Computed values

According to PBE, SmFeSb2 [P4/nmm, tetragonal] has an atomic volume of 23.5 Å³ per atom.

According to HSE06, LiCoAsO4 [I-42d, tetragonal] has a ΔEf of -1.61 eV per atom.

According to r2SCAN, CuCr2Se3Br [R-3m, rhombohedral] has a largest site-resolved magnetic moment of 2.96 μB, a μ0M of 0.48 T, an absolute value of the spin polarization at EF of 98 % and a ferromagnetic stabilization energy relative to the lowest competing magnetic order of 16 meV per magnetic atom. As measured, CuCr2Se3Br (spinel, Fd-3m) has a saturation moment per atom of 0.75 μB.

At the r2SCAN+rVV10 level, KCo2ScS4 [P-3m1, trigonal] shows a ΔEf of -1.21 eV per atom.